[DFT-PBEsol] Ca₃Be₂Al₇ [R-3m, #166]: ρ = 2.45 g cm⁻³, density of states at the Fermi energy = 0.39 per eV per atom
[DFT-r2SCAN] SrZnNBr [Cmcm, #63]: ρ = 4.10 g cm⁻³, ΔE vs. competing phases = -32 meV/atom, cohesive energy Ec = 3.55 eV per atom